According to r2SCAN meta-GGA, ordered Cd0.75Zn0.25Se (P-43m) (temperature: 300) has a lattice thermal conductivity along c at 300 K by the Boltzmann equation in r2SCAN of 5.58 W/(m K). At the r2SCAN meta-GGA level, P2O5 (phosphorus(V) oxide) (P41212) (temperature: 300, grain: 20) shows a lattice thermal conductivity along c at 300 K by the Boltzmann equation in r2SCAN of 26.42 W/(m K). According to r2SCAN meta-GGA, GaIn3Se3 (Pnnm) (temperature: 300) has a lattice thermal conductivity along c at 300 K by the Boltzmann equation in r2SCAN of 1.31 W/(m K). At the r2SCAN+rVV10 level, zinc-blende germanium carbide (temperature: 300) shows a lattice thermal conductivity along c at 300 K by the Boltzmann equation in r2SCAN of 275.27 W/(m K).